First-principles data

reaction Ru(CH2CHCH2)2(cod)(g) + 28 O3(g) → Ru(s) + 14 CO2(g) + 11 H2(g) + 28 O2(g), cod: 1,5-cyclooctadiene
functional: ωB97M-V with measured sublimation enthalpies
remark: this method missed its lab check
heat of reaction at 298 K (ΔH): -111.17 eV

reaction MoO2(acac)2(g) + 7/4 BH3(g) → Mo(s) + 7/4 BH2OC(CH3)(CHC(CH3)(O))(g) + 5/4 CO2(g) + 7/4 H2(g), acac: acetylacetonate
functional: CCSD(T) with measured sublimation enthalpies
heat of reaction at 298 K (ΔH): -2.39 eV

reaction Rh(cod)Cp(g) + 69/4 O2(g) → Rh(s) + 13 CO2(g) + 17/2 H2O(g), cod: 1,5-cyclooctadiene
functional: CCSD(T) with measured sublimation enthalpies
heat of reaction at 298 K (ΔH): -76.98 eV

reaction IrCp(CO)2(g) + 23/2 O3(g) → Ir(s) + 5 CO2(g) + 2 CO(g) + H2(g) + 23/2 O2(g) + 3/2 H2O(g)
functional: ωB97M-V with measured sublimation enthalpies
remark: this method missed its lab check
heat of reaction at 298 K (ΔH): -46.01 eV